Within GGA-PBEsol, a (110)-oriented zinc blende GaP surface (9.6 Å film) is found to have an EA of 4.46 eV. As measured, it has an electron affinity of 3.45 eV (single crystal, (110) face, cleaved surface, approximate preliminary value, photoemission).

Cd2Zn2Te3Se in #160 was studied in MACE-MPA-0+D3(BJ) (machine-learned potential) (remark: doubtful: the cell and its end members may not have kept one structure), where its energy of mixing ΔE_mix (reference states: CdZnTe2 and CdZnSe2, both in space group R3m) equals 35.73 meV per atom.